Formula & Case & Method & Remark & Isotropic ¹³C hyperfine coupling constant [MHz] & b(¹³C) (where A∥ = a + 2b) [MHz] & Spin density integrated over the atom's Voronoi cell [electrons] & PAW-sphere s spin population of the atom [electrons] & Local p-channel spin population (PAW-sphere projection) [electrons] \\
\hline
4H-SiC & B_C-F_C pair, 4H polytype, charge +1, spin 1/2, on the quasi-cubic site of C and the quasi-cubic site of C, about C1 symmetry, nucleus: C with 4 Si at 1.84 to 1.89 Å, 1.84 Å from the atom with the most spin & hybrid DFT (HSE06) & this charge is never the stable one & 8.13 & 3.24 & 0.034 & 0.001 & 0.011 \\